Calculated properties

With HSE06, we obtain for the C_O–C_O complex in baddeleyite (zirconium(IV) oxide) (charge -1, spin 1/2, on the O site with 4 Zr at a mean 2.21 Å and the O site with 3 Zr at a mean 2.09 Å, about C1 symmetry, nucleus: Zr with 6 O at 2.03 to 2.51 Å and 1 C at 2.26 Å, 2.26 Å from the atom with the most spin) (remark: hardly checked against measurements for such a metal; this charge is never the stable one; the orbital term is left out, and may be large; the isotropic part lacks core polarization) a ⁹¹Zr anisotropic hyperfine coupling constant b (A∥ = a + 2b) of 3.49 MHz.